First-principles data

Calculations on a Ti-on-Po substitution (Ti(Po)) in PoI4 (polonium tetraiodide) (C2/c) (site fraction 1/8) with r2SCAN+D3(BJ) yield a lattice constant a of 13.64 Å, a lattice constant b of 8.537 Å, a lattice constant c of 7.373 Å, a mean distance from the doped site to its 6 nearest neighbours of 2.788 Å and a change in volume per atom of -1.611 %.

With r²SCAN, we obtain for a Sb-on-Mo substitution (Sb(Mo)) in WC-type molybdenum monocarbide (site fraction 1/18) a lattice constant a of 2.924 Å, a lattice constant c of 2.833 Å, a mean distance from the doped site to its 6 nearest neighbours of 2.327 Å and a change in volume per atom of 1.476 %.

With r²SCAN, we obtain for Pb3CdS2Te2 (Pm) a lattice constant a of 7.518 Å, a lattice constant b of 4.340 Å, a lattice constant c of 7.576 Å and a β of the conventional cell of 108.8 °.

Calculations on a Zr-on-Y substitution (Zr(Y)) in YPdSn (P-62m) (dopant: Zr, 16.7%) with r²SCAN yield a lattice constant a of 7.459 Å, a lattice constant c of 3.988 Å, a mean distance from the doped site to its 11 nearest neighbours of 3.105 Å and a change in volume per atom of -1.569 %.

Calculations on polar orthorhombic hafnia (Pca21) with HSE06 yield a lattice constant a of 5.244 Å, a lattice constant b of 5.034 Å and a lattice constant c of 5.061 Å.

With r²SCAN, we obtain for Pb substituting for Nb in NbMoN (P3m1) (1 in 9) a lattice constant a of 3.085 Å, a lattice constant c of 4.819 Å, a mean distance from the doped site to its 3 nearest neighbours of 2.649 Å and a change in volume per atom of 2.144 %.

Calculations on W substituting for Zr in Zr (Fm-3m) (1 in 27) with r²SCAN yield a lattice constant a of 4.506 Å, a mean distance from the doped site to its 12 nearest neighbours of 3.135 Å and a change in volume per atom of -1.507 %.

Calculations on FeRh2Co (I-4m2) with PBEsol yield a lattice constant a of 3.639 Å, a lattice constant c of 7.386 Å, a density of 10.88 g/cm³, a mean distance to the nearest neighbour of 2.573 Å and a shortest distance between two atoms of 2.573 Å.

Calculations on Ca2VIr3 (P63/mmc) with r²SCAN yield a lattice constant a of 5.535 Å and a lattice constant c of 7.918 Å.

Calculations on RhPtPdSn (Pmmm) with r²SCAN yield a lattice constant a of 3.917 Å, a lattice constant b of 3.963 Å and a lattice constant c of 4.065 Å.

Calculations on a Bi-on-Pb substitution (Bi(Pb)) in 4H-lead(II) iodide (P63mc) (dopant: Bi, 25%) with r2SCAN+D3(BJ) yield a lattice constant a of 4.679 Å, a lattice constant c of 13.72 Å, a mean distance from the doped site to its 6 nearest neighbours of 3.183 Å and a change in volume per atom of 0.830 %.

With r²SCAN, we obtain for a Pd-on-Al substitution (Pd(Al)) (next to 5 Al and 6 Cu) in η2-AlCu (site fraction 1/15) a lattice constant a of 11.99 Å, a lattice constant b of 4.068 Å, a lattice constant c of 6.826 Å, a mean distance from the doped site to its 11 nearest neighbours of 2.696 Å and a change in volume per atom of -0.063 %.

Calculations on an Ag-on-Sn substitution (Ag(Sn)) (7-fold site) in Ru3Sn7 (Im-3m) (site fraction 1/28) with r²SCAN yield a lattice constant a of 9.390 Å, a mean distance from the doped site to its 7 nearest neighbours of 2.913 Å and a change in volume per atom of -0.464 %.

With r²SCAN, we obtain for an In-on-Ge substitution (In(Ge)) in Mn3SnGe2 (P6/mmm) (site fraction 1/12) a lattice constant a of 5.290 Å, a lattice constant c of 4.077 Å, a mean distance from the doped site to its 6 nearest neighbours of 2.653 Å and a change in volume per atom of 1.855 %.

Calculations on Cd substituting for Ga (site 7 of 7) in Ga7P2As3Sb2 (P1) (1 in 14) with r²SCAN yield a lattice constant a of 3.993 Å, a lattice constant b of 5.812 Å, a lattice constant c of 14.81 Å, a mean distance from the doped site to its 4 nearest neighbours of 2.671 Å and a change in volume per atom of 1.091 %.

Calculations on an Ag-on-Pd substitution (Ag(Pd)) in Zr2PtPdAl2 (P-6m2) (site fraction 1/6) with r²SCAN (remark: doubtful: the cells may differ in a second way, such as a distortion that only some of them made, so their differences needn't come from the stated change) yield a lattice constant a of 4.507 Å, a lattice constant c of 5.944 Å, a mean distance from the doped site to its 11 nearest neighbours of 2.945 Å and a change in volume per atom of 1.173 %.

Calculations on MgYSn2 (I-42m) with r²SCAN yield a lattice constant a of 8.182 Å and a lattice constant c of 11.95 Å.

With r²SCAN, we obtain for In2Ga2N3As (P3m1) a lattice constant a of 3.561 Å and a lattice constant c of 11.71 Å.

Calculations on Sc2NbB6 (P6/mmm) with r²SCAN yield a lattice constant a of 5.398 Å, a lattice constant c of 3.440 Å, a density of 4.737 g/cm³, a mean distance to the nearest neighbour of 2.020 Å and a mean distance from Sc to its 12 nearest neighbours of 2.494 Å.

With HSE06, we obtain for Cs8Tl4Rh4BrCl23 (P4mm) a lattice constant a of 10.79 Å and a lattice constant c of 10.86 Å.

Calculations on a Mg-on-Si substitution (Mg(Si)) in CdI2-type silicon disulfide (dopant: Mg, 4.17%) with r2SCAN+rVV10 yield a lattice constant a of 3.287 Å, a lattice constant c of 5.901 Å, a mean distance from the doped site to its 6 nearest neighbours of 2.495 Å and a change in volume per atom of 0.505 %.

Calculations on a film, in (001) orientation, of CsAuTe (around 14 Å in thickness) with PBEsol yield a lattice constant a of 5.393 Å, a lattice constant b of 5.888 Å, a mean distance to the nearest neighbour of 2.981 Å and a height between the outermost atoms of 11.58 Å.

With r²SCAN, we obtain for Ge substituting for Si (6-fold site) in Fe3Al2Si3 (P-1) (1 in 12) a lattice constant a of 4.575 Å, a lattice constant b of 6.277 Å, a lattice constant c of 7.404 Å, a mean distance from the doped site to its 6 nearest neighbours of 2.440 Å and a change in volume per atom of 0.675 %.

With PBEsol, we obtain for a Ru-on-Fe substitution (Ru(Fe)) in FePt2Cu (Pmmm) (site fraction 1/8) a lattice constant a of 3.595 Å, a lattice constant b of 3.863 Å, a lattice constant c of 3.878 Å, a mean distance from the doped site to its 12 nearest neighbours of 2.685 Å and a change in volume per atom of 0.468 %.